Calculated properties

Sn₅Si₂C₇ in R3m, rhombohedral; rev-vdW-DF2; formation energy 0.7 eV per atom